compound & space group & system & method & remark & result & observed \\
\hline
Bi3AsTe6 & Pm & - & r²SCAN+rVV10 & - & shear modulus 18 GPa; Young's modulus 45 GPa & - \\
Ca3Nb4O12F2 & R-3m, rhombohedral & - & HSE06 hybrid DFT & - & energy of formation -3.09 eV/atom & - \\
Cu2BeSiTe4 & I-42m, tetragonal & - & a fit to the RPA's screening (on r²SCAN's bands) & - & inverse range of the screening 1.21 Å⁻¹ & - \\
orthorhombic Gd2TiO5 & - & - & r²SCAN+U with independent particles and r²SCAN+U's gap & - & Abbe number 23.3; spread of the onset of absorption between polarisations 0.25 eV; electronic permittivity by independent particles 4.47; absorption coefficient at 589 nm 0.00 per μm; limiting solar efficiency of a film 50 nm thick 0.0 % & - \\
K2SeS2 & Cmc21 & - & r²SCAN+rVV10 & - & energy of formation -0.97 eV/atom & - \\
galena (PbS) & Fm-3m & (311) surface & r²SCAN+rVV10 & - & surface energy 0.48 J/m2 & - \\
antiperovskite Ca3GeN & - & - & DFT (PBEsol) & - & bulk modulus 60 GPa & - \\
PbHo3Te2 & Immm, orthorhombic & - & r²SCAN+rVV10 & - & volume 28.9 Å³/atom & - \\
Ti5Sn2C3 & R-3m & (01-15) surface & r2SCAN meta-GGA & - & surface energy 1.86 J/m2 & - \\
Ca2Pd3 & R-3m, rhombohedral & (0001) face & r²SCAN+rVV10 & - & work function 2.31 eV & - \\
perovskite bismuth indate & Pna2_1, orthorhombic & - & HSE06 hybrid DFT & - & lattice thermal conductivity in its best direction at 300 K by the Boltzmann equation in HSE06 2.22 W/(m K) & - \\
ZnAlSbTe & R3m & - & Meep, on r²SCAN with the gap of HSE06 & - & efficiency of a flat lens's zone at 365 nm 10.9 % & - \\
wurtsalt ZnZrN2 & P3m1, trigonal & - & Boltzmann equation in r²SCAN & - & share of the lattice thermal conductivity that is tunnelling between modes at 300 K by the Boltzmann equation in r2SCAN 3.00 %; ratio of the best direction's lattice thermal conductivity to the worst's at 300 K by the Boltzmann equation in r2SCAN 1.12; lattice thermal conductivity in its worst direction at 300 K by the Boltzmann equation in r2SCAN 7.39 W/(m K); mean width of the phonons, as a share of their frequency, at 300 K by the Boltzmann equation in r2SCAN 3.40 %; mean lattice thermal conductivity at 300 K by the Boltzmann equation in r2SCAN 7.96 W/(m K); mean lattice thermal conductivity in r2SCAN at 300 K in grains of 20 nm 3.93 W/(m K) & - \\
LiBa2AlGe2 & Ibam & temperature: 300, mass of: Ge, mass: 28.1 & Boltzmann equation in r²SCAN+rVV10, with Ge's mass set to 28.1 & without scattering by electrons; metallic, and in good metals electrons carry most of the heat; the lattice part leaves out scattering by electrons, so may be too high & mean lattice thermal conductivity at 300 K by the Boltzmann equation in r2SCAN, with one element's mass changed 3.61 W/(m K); lattice thermal conductivity in its best direction at 300 K by the Boltzmann equation in r2SCAN, with one element's mass changed 4.39 W/(m K); lattice thermal conductivity in its worst direction at 300 K by the Boltzmann equation in r2SCAN, with one element's mass changed 2.36 W/(m K); ratio of the best direction's lattice thermal conductivity to the worst's at 300 K by the Boltzmann equation in r2SCAN, with one element's mass changed 1.86; mean lattice thermal conductivity with one isotope of each element at 300 K by the Boltzmann equation in r2SCAN, with one element's mass changed 3.66 W/(m K); lattice thermal conductivity along a at 300 K by the Boltzmann equation in r2SCAN, with one element's mass changed 4.09 W/(m K) & - \\
Mg2HgZn2Se5 & Cmc2_1, orthorhombic & - & r²SCAN+rVV10 & - & energy of formation -0.95 eV/atom & - \\
Fe2GeO5 & Pnnm & temperature: 300 & r²SCAN+U & without scattering by spins & lattice thermal conductivity in its best direction at 300 K by the Boltzmann equation in r2SCAN+U 7.00 W/(m K); mean lattice thermal conductivity with one isotope of each element at 300 K by the Boltzmann equation in r2SCAN+U 5.89 W/(m K); lattice thermal conductivity along a at 300 K by the Boltzmann equation in r2SCAN+U 4.17 W/(m K); lattice thermal conductivity along b at 300 K by the Boltzmann equation in r2SCAN+U 7.00 W/(m K); lattice thermal conductivity along c at 300 K by the Boltzmann equation in r2SCAN+U 6.33 W/(m K) & - \\
Ba(N3)Cl & P2_1/m, monoclinic & - & r2SCAN meta-GGA & - & electrons' distance to the next band at their edge 0.57 eV; holes' least distance to the next band, among the states near their edge 0.00 eV; hole mass in the lightest direction 3.96 mₑ; hole mass in the heaviest direction 20.15 mₑ; distance from the holes' edge to the other spin's 0.00 eV; holes' distance to the next band at their edge 0.04 eV & - \\
MgAl2GeN4 & Pmn2_1, orthorhombic & temperature: 300, bands: hse06, doping: 19 & Boltzmann transport at a constant relaxation time (r²SCAN's bands fitted to HSE06's, with spin-orbit coupling) & - & Seebeck coefficient with 10¹⁹ electrons per cm³ at 300 K from the bands alone -153 μV/K; conductivity mass with 10¹⁹ electrons per cm³ at 300 K 0.30 mₑ; complexity factor with 10¹⁹ electrons per cm³ at 300 K 1.0; peak power factor with electrons at 300 K for 10 fs 2.2 μW/(cm K²); peak power factor with electrons at 300 K for 10 fs along the best axis 2.2 μW/(cm K²); ratio of the best axis's peak power factor with electrons at 300 K to the worst axis's at that doping 1.0 & - \\
Ra5Ga6O14 & Cmc21 & - & HSE06 hybrid DFT & - & calculated band gap 4.02 eV & - \\
CuNpTe2 & P2_1/c, monoclinic & - & r2SCAN meta-GGA & - & calculated Kane energy of the transition across the least direct gap 2.19 eV & - \\
Li2Ta4O11 & R-3c, rhombohedral & - & r2SCAN meta-GGA & - & volume 12.0 Å³/atom & - \\
In6WO12 & R-3 & compare: mixture & RPBE against the same mixture relaxed again & - & energy in RPBE above the mixture of its competing phases 67 meV per atom & - \\
calcium bismuth tantalate & Cmc2_1, orthorhombic & - & HSE06 hybrid DFT & - & calculated band gap 4.28 eV & - \\
Ba4ZnO & Immm, orthorhombic & - & r2SCAN meta-GGA & the magnetic order is undecided & net moment 0.05 μB/atom & - \\
KGa3 & I-4m2, tetragonal & (112) face & r2SCAN meta-GGA & - & surface energy 0.59 J/m2 & - \\
AuTl3Bi & C2/m, monoclinic & - & r2SCAN meta-GGA & - & density 11.68 g/cm³; energy above competing phases 26 meV/atom; cohesive energy 2.41 eV/atom; states at Fermi level 0.47 per eV per atom & - \\
zircon lutetium vanadate & - & gap: HSE06, wavelength: 589, thickness: 500 & r2SCAN meta-GGA & - & calculated Kane energy of the transition across the least direct gap 0.00 eV & - \\
Rb2AlH2F3 & Cmmm, orthorhombic & - & r²SCAN, averaged at 300 K, over all directions & - & mean hole mass 3.24 mₑ & - \\
powellite (calcium molybdenum oxide) & - & - & Boltzmann equation in the hybrid HSE06 & - & share of the lattice thermal conductivity that is tunnelling between modes at 300 K by the Boltzmann equation in HSE06 12.89 %; ratio of the best direction's lattice thermal conductivity to the worst's at 300 K by the Boltzmann equation in HSE06 1.12; lattice thermal conductivity in its worst direction at 300 K by the Boltzmann equation in HSE06 2.68 W/(m K); mean width of the phonons, as a share of their frequency, at 300 K by the Boltzmann equation in HSE06 2.78 %; mean lattice thermal conductivity in HSE06 at 300 K 2.9 W/(m K) & thermal conductivity = 0.04 W/(cm K), or 4 W/(m K) (scheelite, single crystal) \\
LaTiSbO6 & P312, trigonal & temperature: 300 & Boltzmann equation in the hybrid HSE06 & - & mean lattice thermal conductivity at 300 K by the Boltzmann equation in HSE06 5.30 W/(m K); lattice thermal conductivity in its worst direction at 300 K by the Boltzmann equation in HSE06 4.41 W/(m K); ratio of the best direction's lattice thermal conductivity to the worst's at 300 K by the Boltzmann equation in HSE06 1.30; mean width of the phonons, as a share of their frequency, at 300 K by the Boltzmann equation in HSE06 1.87 %; share of the lattice thermal conductivity that is tunnelling between modes at 300 K by the Boltzmann equation in HSE06 4.30 % & - \\
Cu8GeS6 & Pna2_1, orthorhombic & - & TASK & - & calculated excess of the least direct gap over the band gap in TASK 0.00 eV & - \\
VFe6Ge & R3m, rhombohedral & - & r2SCAN meta-GGA & - & volume 12.1 Å³/atom & - \\